First-principles data

According to rVV10, a nanosheet of NbSe₅ (space group Cmcm) (2-layer slab) (remark: doubtful) has a work function Φ of 4.52 eV.
According to r2SCAN, the CoPd₃Ni₄ (100) surface (space group I4/mmm) (9.2 Å thin film) has a work function Φ of 4.80 eV.